Crystal, Symmetry, System, Method, Remark, Result
CoGe2, C2/m, +1% biaxial strain in the (001) plane, DFT (r2SCAN), -, "near-Fermi-level density of states (DOS, window half-width ≈ 0.2 eV) 0.477 states/eV per atom; energy relative to the unstrained structure 2.142 meV/atom; average in-plane stress (tensile positive) 2.297 GPa"
PbBPO5, P3221, -, LC-ωPBE, -, computed Eg^dir 11.46 eV; median optical excitation energy 17.73 eV
TiNb4, I4/m, -, DFT (r2SCAN), -, ρ 7.813 g/cc; mean nearest-neighbour distance 2.812 Å; lattice parameter along the a axis 7.349 Å; lattice parameter c 3.301 Å; average nearest-neighbor distance at the 8-coordinate Nb site 2.842 Å
TaSc2C2, C2/c, under biaxial strain of -3% in the (001) plane, hybrid DFT (HSE06), -, volume 14 Å3/atom
NbAlLu2O7, Cm, under biaxial strain of +1.6% in the (001) plane, HSE06@PBE, -, computed electronic band gap 6.0 eV
Mg2Nb2O7, C2/m, -, DFT (PBEsol), -, orientationally averaged effective hole mass (harmonic average) 1.527 mₑ; median optical excitation energy 7.767 eV
SiS2, P-3m1, lattice fixed to that of SiSe2, DFT-LDA, -, computed Eg^dir 1.686 eV
Ga3Al5Co6, Pm, "50% unlike-species pairs, Pm ordering", r2SCAN+rVV10, doubtful: it includes the strain energy of another functional's geometry, ΔE relative to the Pm ordered structure (75% unlike pairs) 0.966 meV/atom
Tl4S5Te, I4/m, -, DFT (r2SCAN), -, "near-Fermi-level density of states (DOS, window half-width ≈ 0.2 eV) 0.439 states/eV per atom"
HgPbS2, P4/mmm, -, r2SCAN+SOC, -, E_form -0.3 eV per atom
Ga6InP5As2, R3m, -, GFN1-xTB (tight binding), -, volume 23 Å3/atom
Ni11Hf9, I4/m, at a pressure of 4 GPa, DFT (r2SCAN), -, "near-Fermi-level density of states (DOS, window half-width ≈ 0.4 eV) 0.603 states/eV per atom"